Computed values

With BEEF-vdW, we obtain for ScSb2S4Br (C2/m) a wavenumber of the lowest-lying optical phonon at the Brillouin zone centre (negative if imaginary) of 35.05 cm^-1.

With GGA-PBEsol, we obtain for Hf2Ir (P4/mmm) a room-temperature resistivity of 51.7 micro-ohm cm.

With GGA-PBEsol, we obtain for CuGaGe2O6 (R3) an E_form of -1.48 eV/atom.

With r²SCAN, we obtain for LiNaAl2S4 (I-4) (on the lattice of LiAgAl2S4) a total (electronic + ionic) dielectric constant of 6.1.

With r²SCAN, we obtain for Au2ZnSiTe4 (I-4) an atomic volume of 29.2 A^3/atom.

With r²SCAN, we obtain for TaVCr4Ga2 (I4/mmm) (remark: doubtful) a wavenumber of the lowest-lying optical phonon at the Brillouin zone centre (negative if imaginary) of 110.0 cm^-1.

Calculations on Pb7Se5Te2 (R-3m) with r2SCAN+rVV10 yield an electron band mass of 0.19 m_0.

Calculations on Ir4Fe (R-3m) with GGA-PBEsol yield an atomic volume of 13.6 A^3/atom.